Computed values

ThSiO4 (I41/amd) by PET-MAD, Reuss's bound at 300 K (on a structure that the potential relaxed and DFT didn't) -> MLIP-predicted bulk modulus (Reuss average) at 300 K 161 GPa